Computed values

With rev-vdW-DF2, we obtain for a bilayer of BiTeI (Te-Bi-I from the bottom) in AbC AcB stacking (stacking order: bottom → top, anions: uppercase) (remark: not checked against measurements) a potential step ΔV (upper minus lower vacuum) of -767.0 mV, a rigid-layer shear mode frequency of 11.2 cm⁻¹ and an interlayer breathing mode frequency in the rigid-layer approximation of 21.6 cm⁻¹.
With HSE06-D3(BJ) on r2SCAN+rVV10 geometries, we obtain for AP-InS/SnSe$_{2}$ with GaSe-type InS above SnSe$_{2}$, AbC BaaB stacking (sites labeled bottom to top, uppercase for anions and lowercase for cations, strained to the same lattice parameter) (remark: not checked against measurements) a potential step ΔV (upper minus lower vacuum) of -18.4 mV.
Calculations on a bilayer of ZrSSe (S-Zr-Se from the bottom) on SnS2 in AbC CbA stacking (sites lettered from the bottom, anions in capitals, strained to a common lattice) with optB86b-vdW (remark: not checked against measurements) yield a potential step ΔV (upper minus lower vacuum) of -103.5 mV.
With HSE06-D3(BJ) on r2SCAN+rVV10 geometries, we obtain for a bilayer of HfSSe (Se-Hf-S from the bottom) on ZrS2 in AbC BaC stacking (sites lettered from the bottom, anions in capitals, strained to a common lattice) (remark: not checked against measurements) a potential step ΔV (upper minus lower vacuum) of 9.7 mV.